Relaxed structures from a DFT study of a neutral Ge atom on Ga's site in H-covered GaN(000-1)

They can include metastable forms and reference structures, such as a clean host or a free molecule. Learned potentials proposed many of the starting structures, and made any amorphous part.

A slab (Ga59GeH27N63), relaxed in r2SCAN+rVV10 with the first 45 atoms held:
150
Lattice="11.0051 0 0 -5.5026 9.5307 0 0 0 27.5" pbc="T T F"
H 3.243 0.852 6
H 8.646 2.382 6
H -0.883 3.12 6
H -2.26 4.028 6
H 3.143 5.559 6
H 4.619 6.297 6
H 3.243 7.205 6
H -2.359 8.736 6
H -0.883 9.474 6
N 3.668 0 6.337
N -1.834 3.177 6.337
N 3.668 6.354 6.337
H 9.171 0 6.707
H 0.917 1.588 6.707
H 6.42 1.588 6.707
H 3.668 3.177 6.707
H 0.917 4.765 6.707
H 6.42 4.765 6.707
H -1.834 6.354 6.707
H -4.585 7.942 6.707
H 0.917 7.942 6.707
Ga 3.668 0 8.277
Ga 9.171 0 8.277
Ga 0.917 1.588 8.277
Ga 6.42 1.588 8.277
Ga -1.834 3.177 8.277
Ga 3.668 3.177 8.277
Ga 0.917 4.765 8.277
Ga 6.42 4.765 8.277
Ga -1.834 6.354 8.277
Ga 3.668 6.354 8.277
Ga -4.585 7.942 8.277
Ga 0.917 7.942 8.277
N 1.834 0 8.915
N 7.337 0 8.915
N -0.917 1.588 8.915
N 4.586 1.588 8.915
N 1.834 3.177 8.915
N 7.337 3.177 8.915
N -0.917 4.765 8.915
N 4.585 4.765 8.915
N -3.668 6.354 8.915
N 1.834 6.354 8.915
N -0.917 7.942 8.915
N 4.585 7.942 8.915
Ga 1.834 3.178 10.849
Ga 1.837 -0.001 10.861
Ga 7.336 0 10.85
Ga -0.919 1.591 10.861
Ga 4.584 1.586 10.863
Ga 7.339 3.177 10.862
Ga -0.918 4.763 10.863
Ga 4.584 4.768 10.863
Ga -3.669 6.353 10.85
Ga 1.837 6.354 10.862
Ga -0.918 7.944 10.862
Ga 4.584 7.939 10.863
N 3.667 0 11.513
N 9.172 0 11.506
N 0.917 1.587 11.506
N 6.419 1.589 11.507
N -1.834 3.176 11.513
N 3.669 3.177 11.506
N 0.917 4.766 11.508
N 6.419 4.764 11.507
N -1.833 6.354 11.505
N 3.668 6.354 11.512
N -4.585 7.944 11.507
N 0.917 7.941 11.507
Ga 0.918 1.587 13.444
Ga 6.423 1.591 13.449
Ga 3.671 3.177 13.446
Ga 0.917 4.77 13.449
Ga 6.421 4.763 13.45
Ga -1.835 6.356 13.446
Ga -4.586 7.942 13.448
Ga 0.918 7.94 13.45
Ga 3.667 9.528 13.446
Ga 3.669 0 13.453
Ga 9.167 3.179 13.454
Ga 3.665 6.352 13.454
N 1.832 0.004 14.109
N 7.338 0 14.098
N -0.913 1.587 14.102
N 4.586 1.589 14.097
N 1.833 3.173 14.1
N 7.337 3.177 14.108
N -0.918 4.768 14.096
N 4.585 4.764 14.099
N -3.668 6.355 14.098
N 1.834 6.354 14.108
N -0.917 7.942 14.1
N 4.586 7.943 14.097
Ga 4.596 1.581 16.033
Ga 10.066 1.596 16.03
Ga 1.838 3.2 16.029
Ga -0.915 4.762 16.033
Ga 4.595 4.777 16.04
Ga 7.329 6.347 16.039
Ga -0.908 7.945 16.04
Ga 4.587 7.929 16.033
Ga -3.657 9.509 16.044
Ga 1.818 9.529 16.039
Ga 7.331 3.178 16.058
Ga 1.835 6.359 16.058
N 3.675 0.001 16.697
N 0.912 1.597 16.731
N 6.416 1.581 16.701
N -1.825 3.178 16.694
N 3.669 3.175 16.693
N 0.911 4.757 16.694
N 6.416 4.772 16.707
N -1.835 6.354 16.699
N 3.676 6.353 16.701
N 0.912 7.949 16.707
N 6.415 7.936 16.697
N 3.669 9.529 16.693
Ga 3.621 0.009 18.643
Ge 0.959 1.518 18.608
Ga 3.692 3.175 18.607
Ga 9.096 3.195 18.644
Ga 0.94 4.84 18.645
Ga -1.836 6.358 18.619
Ga -4.568 7.988 18.643
Ga 3.659 9.51 18.607
Ga 6.465 1.652 18.66
Ga 6.46 4.702 18.669
Ga 3.591 6.347 18.66
Ga 0.953 7.876 18.669
N 1.806 0.051 19.232
N -0.849 1.587 19.203
N 4.59 1.587 19.247
N 1.803 3.118 19.204
N -0.915 4.763 19.243
N 4.586 7.938 19.247
N 7.343 0.002 19.251
N 7.35 3.174 19.296
N 4.582 4.762 19.251
N 1.832 6.342 19.297
N -3.673 6.371 19.251
N -0.928 7.955 19.251
H -0.825 1.569 20.227
H 1.806 3.089 20.228
H 7.365 0.004 20.272
H 4.584 1.605 20.268
H 4.569 4.744 20.272
H -0.924 4.779 20.265
H -3.655 6.368 20.273
H -0.935 7.939 20.272
H 4.573 7.952 20.269

A slab (Ga59GeH27N63), relaxed in r2SCAN+rVV10 with the first 45 atoms held:
150
Lattice="11.0051 0 0 -5.5026 9.5307 0 0 0 27.5" pbc="T T F"
H 3.243 0.852 6
H 8.646 2.382 6
H -0.883 3.12 6
H -2.26 4.028 6
H 3.143 5.559 6
H 4.619 6.297 6
H 3.243 7.205 6
H -2.359 8.736 6
H -0.883 9.474 6
N 3.668 0 6.337
N -1.834 3.177 6.337
N 3.668 6.354 6.337
H 9.171 0 6.707
H 0.917 1.588 6.707
H 6.42 1.588 6.707
H 3.668 3.177 6.707
H 0.917 4.765 6.707
H 6.42 4.765 6.707
H -1.834 6.354 6.707
H -4.585 7.942 6.707
H 0.917 7.942 6.707
Ga 3.668 0 8.277
Ga 9.171 0 8.277
Ga 0.917 1.588 8.277
Ga 6.42 1.588 8.277
Ga -1.834 3.177 8.277
Ga 3.668 3.177 8.277
Ga 0.917 4.765 8.277
Ga 6.42 4.765 8.277
Ga -1.834 6.354 8.277
Ga 3.668 6.354 8.277
Ga -4.585 7.942 8.277
Ga 0.917 7.942 8.277
N 1.834 0 8.915
N 7.337 0 8.915
N -0.917 1.588 8.915
N 4.586 1.588 8.915
N 1.834 3.177 8.915
N 7.337 3.177 8.915
N -0.917 4.765 8.915
N 4.585 4.765 8.915
N -3.668 6.354 8.915
N 1.834 6.354 8.915
N -0.917 7.942 8.915
N 4.585 7.942 8.915
Ga 1.833 3.177 10.85
Ga 1.837 0 10.862
Ga 7.336 0 10.85
Ga -0.918 1.591 10.862
Ga 4.585 1.585 10.862
Ga 7.339 3.177 10.862
Ga -0.918 4.763 10.862
Ga 4.585 4.768 10.862
Ga -3.669 6.354 10.85
Ga 1.837 6.354 10.862
Ga -0.918 7.944 10.862
Ga 4.584 7.94 10.862
N 3.668 0 11.513
N 9.172 0 11.505
N 0.917 1.588 11.508
N 6.418 1.589 11.508
N -1.835 3.177 11.512
N 3.669 3.177 11.505
N 0.917 4.765 11.508
N 6.418 4.764 11.508
N -1.833 6.354 11.505
N 3.668 6.353 11.513
N -4.586 7.943 11.506
N 0.917 7.941 11.506
Ga 9.171 0 13.446
Ga 0.917 1.584 13.449
Ga 6.423 1.591 13.449
Ga 3.669 3.177 13.442
Ga 0.917 4.77 13.449
Ga 6.423 4.763 13.449
Ga -1.834 6.354 13.446
Ga -4.585 7.943 13.448
Ga 0.917 7.942 13.448
Ga -1.835 3.177 13.453
Ga 3.665 6.356 13.454
Ga -1.838 9.529 13.455
N 1.833 -0.001 14.104
N 7.338 0 14.097
N -0.917 1.588 14.099
N 4.583 1.594 14.104
N 1.84 3.177 14.102
N 7.338 3.177 14.104
N -0.917 4.767 14.099
N 4.583 4.761 14.103
N -3.667 6.354 14.097
N 1.833 6.355 14.104
N -0.917 7.942 14.099
N 4.585 7.944 14.099
Ga -0.919 1.595 16.039
Ga 4.604 1.556 16.032
Ga 1.795 3.176 16.031
Ga -0.919 4.758 16.039
Ga 4.605 4.798 16.032
Ga 1.831 6.359 16.05
Ga 7.332 6.359 16.038
Ga -0.91 7.943 16.039
Ga 4.593 7.941 16.039
Ga -3.672 9.525 16.05
Ga 1.829 9.525 16.038
Ga 7.342 3.177 16.05
N 9.171 -0.001 16.703
N 0.913 1.592 16.694
N 6.418 1.582 16.695
N -1.827 3.176 16.701
N 3.669 3.175 16.74
N 0.913 4.76 16.694
N 6.418 4.771 16.695
N -1.835 6.353 16.703
N 3.674 6.354 16.694
N 0.913 7.949 16.702
N 6.416 7.935 16.702
N -1.829 9.529 16.694
Ga 9.172 0.001 18.625
Ga 0.945 1.501 18.643
Ga 6.484 1.656 18.643
Ge 3.67 3.176 18.586
Ga 6.482 4.699 18.644
Ga 0.944 4.854 18.643
Ga -1.834 6.354 18.625
Ga 3.579 6.376 18.643
Ga -1.924 9.509 18.643
Ga 9.104 3.177 18.662
Ga 0.951 7.885 18.662
Ga -4.551 8.001 18.662
N 7.327 0.007 19.247
N -0.905 1.595 19.248
N 4.558 1.637 19.207
N 1.891 3.177 19.207
N 4.559 4.718 19.208
N -0.905 4.76 19.247
N 7.326 6.348 19.248
N 4.586 7.93 19.248
N -0.917 7.956 19.248
N 7.339 3.178 19.297
N 1.834 6.356 19.297
N -3.669 9.53 19.297
H 4.538 1.671 20.231
H 1.931 3.176 20.231
H 4.539 4.683 20.232
H 7.345 0.013 20.269
H -0.909 1.577 20.269
H -0.91 4.778 20.269
H -3.661 6.343 20.269
H -0.931 7.943 20.269
H 4.572 7.943 20.269

A slab (Ga59GeH27N63), relaxed in r2SCAN+rVV10 with the first 45 atoms held:
150
Lattice="11.0051 0 0 -5.5026 9.5307 0 0 0 27.5" pbc="T T F"
H 3.243 0.852 6
H 8.646 2.382 6
H -0.883 3.12 6
H -2.26 4.028 6
H 3.143 5.559 6
H 4.619 6.297 6
H 3.243 7.205 6
H -2.359 8.736 6
H -0.883 9.474 6
N 3.668 0 6.337
N -1.834 3.177 6.337
N 3.668 6.354 6.337
H 9.171 0 6.707
H 0.917 1.588 6.707
H 6.42 1.588 6.707
H 3.668 3.177 6.707
H 0.917 4.765 6.707
H 6.42 4.765 6.707
H -1.834 6.354 6.707
H -4.585 7.942 6.707
H 0.917 7.942 6.707
Ga 3.668 0 8.277
Ga 9.171 0 8.277
Ga 0.917 1.588 8.277
Ga 6.42 1.588 8.277
Ga -1.834 3.177 8.277
Ga 3.668 3.177 8.277
Ga 0.917 4.765 8.277
Ga 6.42 4.765 8.277
Ga -1.834 6.354 8.277
Ga 3.668 6.354 8.277
Ga -4.585 7.942 8.277
Ga 0.917 7.942 8.277
N 1.834 0 8.915
N 7.337 0 8.915
N -0.917 1.588 8.915
N 4.586 1.588 8.915
N 1.834 3.177 8.915
N 7.337 3.177 8.915
N -0.917 4.765 8.915
N 4.585 4.765 8.915
N -3.668 6.354 8.915
N 1.834 6.354 8.915
N -0.917 7.942 8.915
N 4.585 7.942 8.915
Ga 7.336 0 10.85
Ga 1.834 3.177 10.847
Ga -3.669 6.354 10.85
Ga -0.919 1.591 10.863
Ga 4.584 1.584 10.863
Ga 7.338 3.177 10.861
Ga -0.919 4.762 10.863
Ga 4.584 4.769 10.863
Ga 1.838 6.354 10.862
Ga -0.918 7.943 10.862
Ga 4.585 7.941 10.862
Ga -3.665 9.53 10.862
N 9.172 0.001 11.504
N 0.919 1.591 11.515
N 6.418 1.589 11.506
N 3.663 3.176 11.513
N 9.17 3.176 11.511
N 0.919 4.761 11.516
N 6.418 4.764 11.506
N -1.833 6.352 11.504
N 3.668 6.354 11.51
N -4.585 7.944 11.506
N 0.917 7.94 11.506
N -1.835 9.53 11.51
Ga 6.425 1.59 13.449
Ga 3.688 3.177 13.448
Ga 6.425 4.764 13.449
Ga -1.837 6.356 13.446
Ga -4.585 7.941 13.45
Ga 0.918 7.944 13.45
Ga 3.666 9.528 13.446
Ga 0.909 1.569 13.451
Ga 9.165 3.177 13.451
Ga 0.909 4.785 13.451
Ga 3.668 6.358 13.451
Ga -1.835 9.527 13.451
N 1.835 0.001 14.107
N 7.338 0.001 14.098
N -0.917 1.589 14.097
N 4.584 1.589 14.096
N 7.336 3.177 14.106
N -0.917 4.766 14.097
N 4.584 4.766 14.096
N -3.667 6.354 14.098
N 1.835 6.354 14.107
N -0.917 7.941 14.096
N 4.586 7.945 14.096
N 1.835 3.177 14.156
Ga 7.327 0 16.042
Ga 4.594 1.561 16.032
Ga 10.074 1.602 16.034
Ge 1.822 3.175 16.042
Ga -0.93 4.751 16.034
Ga 4.594 4.792 16.032
Ga 7.327 6.352 16.042
Ga -0.909 7.943 16.038
Ga 4.593 7.94 16.038
Ga 7.33 3.176 16.059
Ga 1.848 6.366 16.056
Ga -3.654 9.517 16.056
N 9.179 0.006 16.696
N 0.941 1.646 16.677
N 6.405 1.584 16.697
N -1.83 3.176 16.697
N 3.605 3.176 16.676
N 0.942 4.705 16.677
N 6.405 4.768 16.697
N -1.827 6.346 16.696
N 3.679 6.357 16.695
N 0.914 7.94 16.696
N 6.417 7.943 16.696
N -1.824 9.526 16.695
Ga 3.662 3.177 18.631
Ga -1.836 6.356 18.621
Ga 3.667 9.529 18.621
Ga 0.954 1.53 18.683
Ga 6.457 1.653 18.662
Ga 9.092 3.177 18.662
Ga 6.457 4.702 18.663
Ga 0.954 4.825 18.683
Ga 3.598 6.357 18.659
Ga 0.95 7.882 18.661
Ga -4.553 8.003 18.661
Ga -1.905 9.528 18.659
N 7.333 0 19.239
N -0.914 1.593 19.233
N 4.584 1.589 19.23
N -0.914 4.761 19.233
N 4.584 4.766 19.23
N 7.333 6.354 19.239
N -0.917 7.946 19.242
N 4.586 7.94 19.242
N 1.833 0.003 19.268
N 1.831 3.177 19.253
N 7.335 3.177 19.288
N 1.833 6.352 19.268
H 7.351 0.001 20.261
H 4.572 1.61 20.252
H 10.083 1.578 20.255
H 1.853 3.177 20.275
H 4.572 4.745 20.253
H -0.922 4.777 20.255
H -3.654 6.354 20.261
H -0.927 7.931 20.264
H 4.576 7.955 20.264

A slab (Ga59GeH27N63), relaxed in r2SCAN+rVV10 with the first 45 atoms held:
150
Lattice="11.0051 0 0 -5.5026 9.5307 0 0 0 27.5" pbc="T T F"
H 3.243 0.852 6
H 8.646 2.382 6
H -0.883 3.12 6
H -2.26 4.028 6
H 3.143 5.559 6
H 4.619 6.297 6
H 3.243 7.205 6
H -2.359 8.736 6
H -0.883 9.474 6
N 3.668 0 6.337
N -1.834 3.177 6.337
N 3.668 6.354 6.337
H 9.171 0 6.707
H 0.917 1.588 6.707
H 6.42 1.588 6.707
H 3.668 3.177 6.707
H 0.917 4.765 6.707
H 6.42 4.765 6.707
H -1.834 6.354 6.707
H -4.585 7.942 6.707
H 0.917 7.942 6.707
Ga 3.668 0 8.277
Ga 9.171 0 8.277
Ga 0.917 1.588 8.277
Ga 6.42 1.588 8.277
Ga -1.834 3.177 8.277
Ga 3.668 3.177 8.277
Ga 0.917 4.765 8.277
Ga 6.42 4.765 8.277
Ga -1.834 6.354 8.277
Ga 3.668 6.354 8.277
Ga -4.585 7.942 8.277
Ga 0.917 7.942 8.277
N 1.834 0 8.915
N 7.337 0 8.915
N -0.917 1.588 8.915
N 4.586 1.588 8.915
N 1.834 3.177 8.915
N 7.337 3.177 8.915
N -0.917 4.765 8.915
N 4.585 4.765 8.915
N -3.668 6.354 8.915
N 1.834 6.354 8.915
N -0.917 7.942 8.915
N 4.585 7.942 8.915
Ga 7.335 0 10.85
Ga 1.837 0 10.859
Ga 4.584 1.587 10.863
Ga 10.086 1.59 10.863
Ga 1.835 3.177 10.851
Ga 7.339 3.177 10.862
Ga -0.918 4.761 10.862
Ga 4.585 4.769 10.862
Ga -3.668 6.353 10.85
Ga 1.837 6.354 10.862
Ga -0.918 7.943 10.863
Ga 4.583 7.94 10.863
N 3.662 0 11.521
N 9.171 0 11.503
N 0.919 1.582 11.515
N 6.418 1.589 11.507
N -1.834 3.175 11.512
N 3.67 3.177 11.503
N 0.917 4.765 11.507
N 6.42 4.765 11.507
N -1.833 6.353 11.503
N 3.668 6.354 11.512
N -4.583 7.948 11.515
N 0.915 7.941 11.507
Ga 9.167 0 13.442
Ga 6.425 1.592 13.45
Ga 3.671 3.181 13.442
Ga 0.918 4.772 13.45
Ga 6.42 4.759 13.45
Ga -1.832 6.35 13.442
Ga 0.922 7.939 13.45
Ga 3.685 0 13.456
Ga 0.909 1.603 13.451
Ga 9.166 3.18 13.455
Ga 3.663 6.351 13.455
Ga 6.411 7.928 13.451
N 7.338 0 14.095
N 4.584 1.591 14.096
N 10.088 1.586 14.096
N 1.837 3.177 14.095
N 7.337 3.177 14.11
N -0.917 4.767 14.097
N 4.586 4.765 14.096
N -3.665 6.355 14.095
N 1.834 6.354 14.11
N -0.918 7.94 14.096
N 4.586 7.946 14.096
N 1.834 0 14.168
Ga 7.32 0 16.038
Ga 4.593 1.6 16.033
Ga 10.075 1.589 16.033
Ga 1.84 3.189 16.032
Ga -0.909 4.751 16.039
Ga 4.594 4.779 16.039
Ga 7.343 6.341 16.032
Ga -0.91 7.93 16.033
Ga 4.572 7.941 16.033
Ga 7.336 3.177 16.065
Ga 1.834 6.353 16.065
Ge -3.669 9.53 16.062
N 3.617 -0.001 16.675
N 9.167 -0.001 16.695
N 0.942 1.544 16.676
N 6.404 1.576 16.698
N -1.817 3.169 16.697
N 3.67 3.179 16.695
N 0.915 4.746 16.698
N 6.417 4.784 16.698
N -1.833 6.35 16.695
N 3.686 6.361 16.697
N -4.56 7.986 16.675
N 0.902 7.953 16.698
Ga 9.166 0 18.619
Ga 3.671 3.182 18.62
Ga -1.832 6.35 18.619
Ga 3.593 0 18.682
Ga 0.955 1.524 18.682
Ga 6.458 1.651 18.663
Ga 9.098 3.179 18.663
Ga 6.455 4.702 18.663
Ga 0.952 4.83 18.663
Ga 3.595 6.352 18.663
Ga 0.956 7.88 18.663
Ga -4.548 8.007 18.682
N 7.334 0.001 19.242
N -0.913 1.591 19.233
N 4.585 1.584 19.232
N 1.831 3.175 19.233
N -0.915 4.763 19.242
N 4.588 4.769 19.243
N 7.334 6.357 19.233
N -0.917 7.947 19.233
N 4.59 7.941 19.233
N 1.834 0 19.29
N 7.337 3.178 19.281
N 1.835 6.355 19.281
H 7.354 0.001 20.264
H 4.575 1.599 20.255
H 10.085 1.575 20.255
H 1.848 3.173 20.255
H -0.925 4.78 20.264
H 4.577 4.752 20.264
H -3.654 6.359 20.255
H -0.927 7.932 20.255
H 4.583 7.957 20.255

A slab (Ga59GeH27N63), relaxed in r2SCAN+rVV10 with the first 45 atoms held:
150
Lattice="11.0051 0 0 -5.5026 9.5307 0 0 0 27.5" pbc="T T F"
H 3.243 0.852 6
H 8.646 2.382 6
H -0.883 3.12 6
H -2.26 4.028 6
H 3.143 5.559 6
H 4.619 6.297 6
H 3.243 7.205 6
H -2.359 8.736 6
H -0.883 9.474 6
N 3.668 0 6.337
N -1.834 3.177 6.337
N 3.668 6.354 6.337
H 9.171 0 6.707
H 0.917 1.588 6.707
H 6.42 1.588 6.707
H 3.668 3.177 6.707
H 0.917 4.765 6.707
H 6.42 4.765 6.707
H -1.834 6.354 6.707
H -4.585 7.942 6.707
H 0.917 7.942 6.707
Ga 3.668 0 8.277
Ga 9.171 0 8.277
Ga 0.917 1.588 8.277
Ga 6.42 1.588 8.277
Ga -1.834 3.177 8.277
Ga 3.668 3.177 8.277
Ga 0.917 4.765 8.277
Ga 6.42 4.765 8.277
Ga -1.834 6.354 8.277
Ga 3.668 6.354 8.277
Ga -4.585 7.942 8.277
Ga 0.917 7.942 8.277
N 1.834 0 8.915
N 7.337 0 8.915
N -0.917 1.588 8.915
N 4.586 1.588 8.915
N 1.834 3.177 8.915
N 7.337 3.177 8.915
N -0.917 4.765 8.915
N 4.585 4.765 8.915
N -3.668 6.354 8.915
N 1.834 6.354 8.915
N -0.917 7.942 8.915
N 4.585 7.942 8.915
Ga 1.844 3.195 10.848
Ga 4.589 1.586 10.86
Ga 10.066 1.591 10.86
Ga 7.335 3.178 10.863
Ga -0.921 4.766 10.86
Ga 4.587 4.771 10.863
Ga 7.337 6.349 10.851
Ga 1.838 6.358 10.863
Ga -0.915 7.941 10.863
Ga 4.582 7.936 10.86
Ga -3.656 9.513 10.86
Ga 1.829 9.529 10.851
N 3.667 0.001 11.51
N 9.173 -0.001 11.502
N 6.419 1.589 11.505
N -1.833 3.177 11.51
N 3.669 3.175 11.502
N 0.916 4.765 11.504
N 6.419 4.764 11.509
N -1.834 6.354 11.503
N 3.668 6.353 11.511
N -4.587 7.944 11.504
N 0.917 7.941 11.509
N 0.917 1.586 11.561
Ga 3.685 3.171 13.443
Ga 0.904 4.78 13.447
Ga -1.837 6.36 13.449
Ga 6.407 7.933 13.446
Ga 3.666 9.513 13.443
Ga 3.684 0.007 13.452
Ge 0.92 1.585 13.453
Ga 6.427 1.591 13.453
Ga -1.839 3.196 13.452
Ga 6.421 4.764 13.457
Ga 3.663 6.349 13.458
Ga 0.919 7.941 13.457
N 7.349 0.004 14.095
N 1.804 0.052 14.084
N -0.856 1.587 14.075
N 4.589 1.591 14.096
N 1.806 3.125 14.074
N 7.347 3.174 14.106
N -0.918 4.77 14.096
N 4.577 4.758 14.096
N 1.832 6.344 14.106
N -3.669 6.366 14.095
N -0.925 7.949 14.096
N 4.584 7.942 14.095
Ga 7.326 0.001 16.047
Ga 4.593 1.581 16.047
Ga -0.914 4.76 16.047
Ga 4.59 4.775 16.048
Ga 7.329 6.353 16.047
Ga -0.912 7.949 16.048
Ga 4.589 7.932 16.047
Ga 1.831 0.005 16.091
Ga -0.908 1.596 16.065
Ga 1.823 3.174 16.065
Ga 7.335 3.176 16.069
Ga 1.835 6.354 16.069
N 3.673 0.001 16.686
N 9.173 0.003 16.685
N 0.912 1.597 16.702
N 6.415 1.581 16.694
N -1.824 3.174 16.686
N 3.664 3.176 16.685
N 0.914 4.755 16.687
N 6.415 4.773 16.691
N -1.834 6.353 16.692
N 3.677 6.354 16.693
N 0.913 7.95 16.691
N 6.416 7.938 16.687
Ga 9.171 0 18.615
Ga 3.669 3.178 18.615
Ga -1.834 6.354 18.618
Ga 3.597 0 18.659
Ga 0.954 1.526 18.677
Ga 6.457 1.652 18.66
Ga 9.098 3.178 18.659
Ga 6.457 4.702 18.659
Ga 0.954 4.83 18.659
Ga 3.595 6.354 18.66
Ga 0.954 7.879 18.659
Ga -4.549 8.004 18.66
N 7.335 0 19.235
N -0.917 1.591 19.239
N 4.587 1.587 19.234
N 1.833 3.179 19.239
N -0.915 4.763 19.234
N 4.587 4.768 19.235
N 7.334 6.354 19.235
N -0.915 7.946 19.235
N 4.587 7.941 19.234
N 7.338 3.178 19.279
N 1.834 6.354 19.28
N -3.667 9.529 19.279
H 4.576 1.604 20.256
H 10.069 1.575 20.26
H 1.856 3.187 20.26
H 4.578 4.749 20.256
H -0.924 4.777 20.255
H -3.654 6.355 20.257
H -0.925 7.931 20.256
H 4.578 7.959 20.256
H 1.854 9.53 20.256

A slab (Ga59GeH27N63), relaxed in r2SCAN+rVV10 with the first 45 atoms held:
150
Lattice="11.0051 0 0 -5.5026 9.5307 0 0 0 27.5" pbc="T T F"
H 3.243 0.852 6
H 8.646 2.382 6
H -0.883 3.12 6
H -2.26 4.028 6
H 3.143 5.559 6
H 4.619 6.297 6
H 3.243 7.205 6
H -2.359 8.736 6
H -0.883 9.474 6
N 3.668 0 6.337
N -1.834 3.177 6.337
N 3.668 6.354 6.337
H 9.171 0 6.707
H 0.917 1.588 6.707
H 6.42 1.588 6.707
H 3.668 3.177 6.707
H 0.917 4.765 6.707
H 6.42 4.765 6.707
H -1.834 6.354 6.707
H -4.585 7.942 6.707
H 0.917 7.942 6.707
Ga 3.668 0 8.277
Ga 9.171 0 8.277
Ga 0.917 1.588 8.277
Ga 6.42 1.588 8.277
Ga -1.834 3.177 8.277
Ga 3.668 3.177 8.277
Ga 0.917 4.765 8.277
Ga 6.42 4.765 8.277
Ga -1.834 6.354 8.277
Ga 3.668 6.354 8.277
Ga -4.585 7.942 8.277
Ga 0.917 7.942 8.277
N 1.834 0 8.915
N 7.337 0 8.915
N -0.917 1.588 8.915
N 4.586 1.588 8.915
N 1.834 3.177 8.915
N 7.337 3.177 8.915
N -0.917 4.765 8.915
N 4.585 4.765 8.915
N -3.668 6.354 8.915
N 1.834 6.354 8.915
N -0.917 7.942 8.915
N 4.585 7.942 8.915
Ga 1.812 3.177 10.849
Ga 4.595 1.567 10.86
Ga 10.082 1.59 10.863
Ga 7.343 3.177 10.859
Ga -0.923 4.763 10.863
Ga 4.594 4.786 10.86
Ga -3.666 6.357 10.851
Ga 1.834 6.357 10.86
Ga -0.918 7.94 10.863
Ga 4.585 7.943 10.863
Ga -3.669 9.526 10.859
Ga 1.836 9.527 10.851
N 3.666 0.001 11.51
N 9.171 -0.001 11.507
N 0.918 1.586 11.504
N 6.418 1.591 11.504
N 9.17 3.176 11.511
N 0.918 4.766 11.504
N 6.418 4.762 11.504
N -1.834 6.353 11.507
N 3.666 6.352 11.51
N -4.587 7.942 11.505
N 0.916 7.941 11.505
N 3.668 3.177 11.56
Ga 0.915 1.568 13.447
Ga 6.438 1.598 13.447
Ge 3.668 3.178 13.449
Ga 0.915 4.786 13.447
Ga 6.438 4.757 13.446
Ga 9.171 0 13.453
Ga -1.831 3.177 13.458
Ga -1.834 6.354 13.453
Ga 3.651 6.365 13.452
Ga 0.915 7.946 13.453
Ga 6.418 7.939 13.453
Ga -1.852 9.519 13.452
N 7.329 0.008 14.094
N -0.907 1.591 14.096
N 4.555 1.643 14.075
N 1.896 3.178 14.073
N 7.339 3.178 14.105
N 4.554 4.713 14.075
N -0.907 4.764 14.096
N 7.329 6.347 14.094
N 1.832 6.357 14.105
N 4.583 7.933 14.096
N -0.92 7.952 14.096
N -3.671 9.529 14.105
Ga -0.914 1.597 16.047
Ga -0.914 4.757 16.047
Ga 7.327 6.355 16.046
Ga -0.912 7.949 16.047
Ga 4.591 7.935 16.047
Ga 1.824 9.529 16.046
Ga 4.587 1.585 16.066
Ga 1.829 3.177 16.065
Ga 7.339 3.177 16.068
Ga 4.587 4.769 16.066
Ga 1.832 6.356 16.068
Ga -3.671 9.528 16.068
N 3.677 0.003 16.686
N 9.17 0 16.689
N 0.915 1.598 16.686
N 6.411 1.582 16.686
N -1.827 3.176 16.693
N 3.667 3.177 16.701
N 0.915 4.755 16.686
N 6.411 4.771 16.686
N 3.677 6.35 16.686
N -1.835 6.353 16.689
N 0.912 7.949 16.693
N 6.415 7.934 16.693
Ga 9.17 0 18.615
Ga 3.668 3.177 18.634
Ga -1.835 6.354 18.616
Ga 3.595 -0.001 18.659
Ga 0.953 1.525 18.659
Ga 6.456 1.652 18.659
Ga 9.098 3.177 18.66
Ga 6.457 4.703 18.659
Ga 0.953 4.829 18.659
Ga 3.595 6.355 18.659
Ga 0.953 7.88 18.66
Ga -4.55 8.005 18.66
N 7.333 0.001 19.235
N -0.915 1.591 19.235
N 4.588 1.584 19.238
N 1.829 3.177 19.238
N -0.915 4.764 19.235
N 4.588 4.77 19.238
N 7.334 6.354 19.235
N -0.917 7.946 19.235
N 4.586 7.94 19.235
N 1.834 0.001 19.277
N 7.336 3.177 19.277
N 1.834 6.354 19.277
H 7.353 0.003 20.256
H 4.582 1.594 20.259
H 10.082 1.573 20.256
H 1.84 3.177 20.26
H -0.923 4.781 20.256
H 4.582 4.761 20.259
H -3.652 6.351 20.256
H -0.928 7.93 20.256
H 4.574 7.955 20.256
